amorphous multicomponent oxide with In, Ga and Zn cations in a mole ratio of 4:1:1, In atom (bonded to 5 O at 2.03 to 2.18 Å), quenched sample no. 4, free of defects
functional: r²SCAN
remark: such values missed their lab check, which had only other elements; a learned potential made the glass
¹¹⁵In NQCC (C_Q): 182 MHz
asymmetry parameter of the nuclear quadrupole interaction: 0.84

β-Ga2O3 (C2/m), C on O's site, on the O site with 3 Ga neighbours at a mean 1.91 Å, net spin 1 μB at charge +3 and 0 μB at charge +2, in a metastable form at charge +2
functional: DD-r2SCAN
remark: it has rearranged away from the named sites; one charge is never the lowest (negative U)
offset ΔQ of the potential energy curve minima for charge states +3 and +2: 4.31 amu^½ Å
ΔR_max between charge states +3 and +2: 0.34 angstrom

L11 PtCu (R-3m), (10-11) top surface, current along [-12-10], single crystal with fully diffuse surfaces
functional: r2SCAN + a Boltzmann size-effect model
remark: not checked against measurements; its bulk resistivity comes from a calculation that missed its lab check
resistivity of a 5 nm wide square wire at 295 K: 9.96 micro-ohm cm
resistivity of a 10 nm wide square wire at 295 K: 6.87 micro-ohm cm
resistivity of a 20 nm wide square wire at 295 K: 5.11 micro-ohm cm

3C-SiC (F-43m, no. 216), C-site Mo, μi = μi(pure element) for every species
functional: HSE06
remark: a hybrid suits this metal reservoir poorly; not checked against measurements
energy of defect formation with the Fermi level at the gap centre: 7.23 eV
defect charge state q (EF at midgap): 2 e
formation energy at the VBM for charge state +2: 5.00 eV
formation energy at the VBM for charge state +1: 6.18 eV
formation energy at the VBM for charge state 0: 7.98 eV

monoclinic (P21/c) Hf0.5Zr0.5O2 with C on 6.25% of the cation sites, stress-free, one quasi-random Hf15Zr15C2O64 cell
functional: r²SCAN
remark: not checked against measurements
theoretical band-gap energy (counting any defect levels): 4.38 eV

Mo (Im-3m, no. 229), (100) biaxial tension, equal in-plane strains, zero out-of-plane normal stress
functional: r²SCAN
in-plane normal stress along [010] at maximum stress (tension positive): 30.6 GPa
in-plane normal stress component orthogonal to [010] at the stress maximum (positive if tensile): 30.6 GPa
minimum Mo–Mo distance at maximum stress among atoms that are neighbors in the unstrained crystal: 2.84 angstrom
longest Mo–Mo bond length at peak stress (bonds as defined in the unstrained crystal): 3.42 angstrom

decomposition of surface-bound NHN to surface-bound N2 and hydrogen adatom on Ru(10-15)
functional: harmonic transition-state theory on RPBE//rev-vdW-DF2
log10(k1/s⁻¹), forward step, T = 200 °C: 3.5
log10(k1/s⁻¹), forward step, T = 300 °C: 5.3
log10(k1/s⁻¹), forward step, T = 400 °C: 6.5
log10 of the reverse rate coefficient in s⁻¹ per surface site at 300 °C, for unit coverages of the reacting species: 1.5

the gas-phase dissociation MoO2Cl2(OH2) → MoO2Cl(OH2) + Cl
functional: r2SCAN-D4//ωB97X-D3(BJ)
remark: not checked against measurements
BDE at 0 K: 3.77 eV